Computed values

[r²SCAN] Er2Mo2C3 (C2/m): reflectance (λ = 450 nm) = 37 %, reflectance (λ = 550 nm) = 45 %, reflectance (λ = 633 nm) = 50 %, reflectance (λ = 650 nm) = 50 %
[r²SCAN] TaFe2Ni9 (P4/mmm) (remark: metallic, and in good metals electrons carry most of the heat): K/μ = 2.03, longitudinal sound velocity v_L = 6.02 km s⁻¹, S-wave velocity V_S = 3.28 km s⁻¹, average elastic wave velocity v_m = 3.66 km s⁻¹, Θ_D = 486 K, glass limit of κ_lat = 1.4 W/(m·K)
[r²SCAN] Li2Nb2SeS3 (P3m1): effective mass of electrons in the (001) plane = 0.72 m_0, electron effective mass along [001] = 0.50 m_0
[r²SCAN] SbAsO4 (P2_1/c): number of electrons in occupied 4p states per As atom = 1.2, centre of gravity of the occupied As 4p states with respect to the top of the valence band = -5.36 eV, number of electrons in occupied 2p states per O atom = 5.0, centre of gravity of the occupied O 2p states with respect to the top of the valence band = -3.25 eV